AlIn<sub>2</sub>Ga<sub>5</sub>As<sub>8</sub> (Cm) by HSE03 (remark: doubtful: it includes the strain energy of another functional's geometry) → E<sub>mix</sub> (ref. In<sub>3</sub>Ga<sub>5</sub>As<sub>8</sub> and Al<sub>3</sub>Ga<sub>5</sub>As<sub>8</sub>, both Cm) 5.132 meV per atom